In-Ga-Zn oxide (amorphous, 5:1:3 metal atomic ratio), O atom (bonded to 1 In, 1 Ga and 2 Zn; 2.97 Å from the defect) at an O vacancy (charge +2; the missing O was bonded to 1 Ga and 2 Zn; nearest metals Zn at 2.4 Å, Ga at 2.5 Å, Zn at 2.7 Å, Zn at 3.0 Å and Zn at 3.4 Å) by r²SCAN (remark: not checked against measurements; a learned potential made the glass; includes a lasting rearrangement of the glass; without the cell's charged background, about 0.2 eV higher per unit of positive charge; with the core hole its sign may differ) -> initial-state O 1s binding-energy shift (relative to its element's mean in the defect-free film) 0.25 eV, initial-state O 1s binding-energy shift (relative to the same atom without the defect) 0.34 eV
a-InGaZnO$_4$ at a low density of 4.75 g/cm³, O atom (bonded to 3 In and 1 Zn; 2.72 Å from the defect) at an O vacancy (charge 0; the missing O was bonded to 1 In, 2 Ga and 1 Zn; nearest metals Ga at 1.6 Å, In at 2.1 Å, Ga at 2.2 Å, Zn at 2.5 Å and Ga at 2.9 Å) by r²SCAN (remark: not checked against measurements; a learned potential made the glass; with the core hole its sign may differ) -> initial-state O 1s binding-energy shift (relative to its element's mean in the defect-free film) 0.14 eV, initial-state O 1s binding-energy shift (relative to the same atom without the defect) 0.04 eV
amorphous-phase In$_2$O$_3$, O atom (bonded to 4 In; 2.61 Å from the defect) at interstitial H (charge -1; as H on metal; nearest metals In at 1.8 Å, In at 2.0 Å, In at 2.2 Å, In at 3.0 Å and In at 3.4 Å) by r²SCAN (remark: not checked against measurements; a learned potential made the glass; usually not the lowest form at this charge; includes a lasting rearrangement of the glass; without the cell's charged background, about 0.2 eV higher per unit of positive charge; with the core hole its sign may differ) -> initial-state O 1s binding-energy shift (relative to its element's mean in the defect-free film) -0.34 eV, initial-state O 1s binding-energy shift (relative to the same atom without the defect) -0.17 eV
non-crystalline In-Zn oxide of metal composition In:Zn = 1:1, O atom (bonded to 3 In and 1 Zn; 3.07 Å from the defect) at an O vacancy holding one H (charge +1; as H on metal; the missing O was bonded to 3 In and 1 Zn; nearest metals Zn at 1.9 Å, In at 2.2 Å, In at 2.6 Å, In at 2.7 Å and Zn at 2.7 Å) by r²SCAN (remark: not checked against measurements; a learned potential made the glass; without the cell's charged background, about 0.2 eV higher per unit of positive charge; with the core hole its sign may differ) -> initial-state O 1s binding-energy shift (relative to its element's mean in the defect-free film) 0.20 eV, initial-state O 1s binding-energy shift (relative to the same atom without the defect) 0.07 eV
In-Ga-Zn oxide (amorphous, 5:1:6 metal atomic ratio), O atom (bonded to 1 In, 1 Ga and 2 Zn; 3.51 Å from the defect) at interstitial H (charge -1; as H on metal; nearest metals Ga at 1.6 Å, Ga at 2.4 Å, Zn at 2.4 Å, Zn at 2.9 Å and In at 3.2 Å) by r²SCAN (remark: not checked against measurements; a learned potential made the glass; usually not the lowest form at this charge; without the cell's charged background, about 0.2 eV higher per unit of positive charge; with the core hole its sign may differ) -> initial-state O 1s binding-energy shift (relative to its element's mean in the defect-free film) 0.37 eV, initial-state O 1s binding-energy shift (relative to the same atom without the defect) -0.14 eV
non-crystalline In-Zn oxide of metal composition In:Zn = 1:5, O atom (bonded to 2 In and 2 Zn; 3.09 Å from the defect) at an O vacancy (charge +2; the missing O was bonded to 3 In and 2 Zn; nearest metals In at 2.5 Å, In at 2.5 Å, Zn at 2.5 Å, In at 2.6 Å and Zn at 2.7 Å) by r²SCAN (remark: not checked against measurements; a learned potential made the glass; without the cell's charged background, about 0.2 eV higher per unit of positive charge; with the core hole its sign may differ) -> initial-state O 1s binding-energy shift (relative to its element's mean in the defect-free film) 0.53 eV, initial-state O 1s binding-energy shift (relative to the same atom without the defect) 0.40 eV
non-crystalline Ga-Zn oxide of metal composition Ga:Zn = 1:1, O atom (bonded to 1 Ga and 2 Zn; 1.73 Å from the defect) at interstitial H (charge +1; as a hydroxyl; nearest metals Ga at 2.4 Å, Ga at 2.6 Å, Zn at 2.6 Å, Zn at 2.6 Å and Zn at 2.6 Å) by r²SCAN (remark: not checked against measurements; a learned potential made the glass; includes a lasting rearrangement of the glass; without the cell's charged background, about 0.2 eV higher per unit of positive charge; with the core hole its sign may differ) -> initial-state O 1s binding-energy shift (relative to its element's mean in the defect-free film) 0.22 eV, initial-state O 1s binding-energy shift (relative to the same atom without the defect) 0.54 eV
amorphous-phase Ga$_2$O$_3$, O atom (bonded to 3 Ga; 3.69 Å from the defect) at an O vacancy holding one H (charge +1; as H on metal; the missing O was bonded to 3 Ga; nearest metals Ga at 1.8 Å, Ga at 2.0 Å, Ga at 2.3 Å, Ga at 3.1 Å and Ga at 3.2 Å) by r²SCAN (remark: not checked against measurements; a learned potential made the glass; without the cell's charged background, about 0.2 eV higher per unit of positive charge; with the core hole its sign may differ) -> initial-state O 1s binding-energy shift (relative to its element's mean in the defect-free film) -0.04 eV, initial-state O 1s binding-energy shift (relative to the same atom without the defect) -0.29 eV
amorphous In-Ga-Zn oxide (In:Ga:Zn = 1:2:1), O atom (bonded to 1 In and 2 Ga; 2.71 Å from the defect) at an O vacancy holding one H (charge -1; as H on metal; the missing O was bonded to 3 In and 1 Ga; nearest metals Ga at 2.3 Å, In at 2.3 Å, In at 2.4 Å, In at 2.5 Å and Zn at 3.1 Å) by r²SCAN (remark: not checked against measurements; a learned potential made the glass; it may ionize in a larger cell; metals trap two of the electrons, and in HSE06 such forms are almost never as stable as charge +1; includes a lasting rearrangement of the glass; without the cell's charged background, about 0.2 eV higher per unit of positive charge; with the core hole its sign may differ) -> initial-state O 1s binding-energy shift (relative to its element's mean in the defect-free film) 0.34 eV, initial-state O 1s binding-energy shift (relative to the same atom without the defect) -0.11 eV
In-Ga-Zn oxide (amorphous, 4:1:1 metal atomic ratio), O atom (bonded to 2 In and 1 Zn; to 3 In and 1 Zn without the defect; 1.48 Å from the defect) at interstitial H (charge -1; as a hydroxyl; nearest metals In at 2.4 Å, Zn at 2.6 Å, In at 2.8 Å, In at 2.8 Å and In at 3.1 Å) by r²SCAN (remark: not checked against measurements; a learned potential made the glass; metals trap two of the electrons, and in HSE06 such forms are almost never as stable as charge +1; includes a lasting rearrangement of the glass; without the cell's charged background, about 0.2 eV higher per unit of positive charge; with the core hole its sign may differ) -> initial-state O 1s binding-energy shift (relative to its element's mean in the defect-free film) -0.32 eV, initial-state O 1s binding-energy shift (relative to the same atom without the defect) -0.04 eV
In-Ga-Zn oxide (amorphous, 3:1:2 metal atomic ratio), O atom (bonded to 1 Ga and 2 Zn; 3.28 Å from the defect) at an O vacancy (charge +2; the missing O was bonded to 1 In and 2 Zn; nearest metals Zn at 2.2 Å, In at 2.6 Å, Zn at 2.9 Å, Zn at 3.2 Å and In at 3.2 Å) by r²SCAN (remark: not checked against measurements; a learned potential made the glass; without the cell's charged background, about 0.2 eV higher per unit of positive charge; with the core hole its sign may differ) -> initial-state O 1s binding-energy shift (relative to its element's mean in the defect-free film) 0.04 eV, initial-state O 1s binding-energy shift (relative to the same atom without the defect) 0.20 eV
amorphous In-Ga-Zn oxide (In:Ga:Zn = 2:3:1), O atom (neighbours Ga at 1.89 Å (which has 5 O), Ga at 1.89 Å (5 O), In at 2.21 Å (6 O); 2.42 Å from the defect) at interstitial H (charge -1; as H on metal; nearest metals Zn at 1.6 Å, Ga at 1.9 Å, Zn at 2.3 Å, Ga at 2.8 Å and Ga at 3.0 Å) by r²SCAN (remark: not checked against measurements; a learned potential made the glass; usually not the lowest form at this charge; without the cell's charged background, about 0.2 eV higher per unit of positive charge; with the core hole its sign may differ) -> initial-state O 1s binding-energy shift (relative to its element's mean in the defect-free film) -0.62 eV, initial-state O 1s binding-energy shift (relative to the same atom without the defect) -1.01 eV
amorphous In-Zn oxide (In:Zn = 1:2), O atom (bonded to 2 In and 2 Zn; 3.26 Å from the defect) at interstitial H (charge +1; as a hydroxyl; nearest metals Zn at 2.3 Å, In at 2.6 Å, In at 2.8 Å, In at 2.9 Å and Zn at 3.2 Å) by r²SCAN (remark: not checked against measurements; a learned potential made the glass; without the cell's charged background, about 0.2 eV higher per unit of positive charge; with the core hole its sign may differ) -> initial-state O 1s binding-energy shift (relative to its element's mean in the defect-free film) 0.12 eV, initial-state O 1s binding-energy shift (relative to the same atom without the defect) -0.03 eV
amorphous In-Ga-Zn oxide (In:Ga:Zn = 4:2:3), O atom (bonded to 3 In and 1 Ga; 3.94 Å from the defect) at interstitial H (charge -1; as a hydroxyl; nearest metals Ga at 2.4 Å, Zn at 2.6 Å, Zn at 2.8 Å, In at 2.9 Å and Ga at 3.0 Å) by r²SCAN (remark: not checked against measurements; a learned potential made the glass; metals trap two of the electrons, and in HSE06 such forms are almost never as stable as charge +1; without the cell's charged background, about 0.2 eV higher per unit of positive charge; with the core hole its sign may differ) -> initial-state O 1s binding-energy shift (relative to its element's mean in the defect-free film) 0.65 eV, initial-state O 1s binding-energy shift (relative to the same atom without the defect) 0.16 eV
amorphous In-Ga-Zn oxide (In:Ga:Zn = 3:2:1), O atom (bonded to 1 In and 2 Ga; 2.86 Å from the defect) at an O vacancy (charge 0; the missing O was bonded to 2 In and 1 Ga; nearest metals In at 1.8 Å, In at 2.3 Å, Ga at 2.6 Å, Ga at 3.0 Å and Ga at 3.3 Å) by r²SCAN (remark: not checked against measurements; a learned potential made the glass; it may ionize in a larger cell; with the core hole its sign may differ) -> initial-state O 1s binding-energy shift (relative to its element's mean in the defect-free film) 0.55 eV, initial-state O 1s binding-energy shift (relative to the same atom without the defect) 0.34 eV
In-Ga-Zn oxide (amorphous, 3:1:1 metal atomic ratio), O atom (bonded to 3 Ga; 1.79 Å from the defect) at interstitial H (charge -1; as a hydroxyl; nearest metals Zn at 2.3 Å, Zn at 2.4 Å, Ga at 2.5 Å, Ga at 2.6 Å and In at 2.6 Å) by r²SCAN (remark: not checked against measurements; a learned potential made the glass; it may ionize in a larger cell; metals trap two of the electrons, and in HSE06 such forms are almost never as stable as charge +1; without the cell's charged background, about 0.2 eV higher per unit of positive charge; with the core hole its sign may differ) -> initial-state O 1s binding-energy shift (relative to its element's mean in the defect-free film) 0.74 eV, initial-state O 1s binding-energy shift (relative to the same atom without the defect) 0.04 eV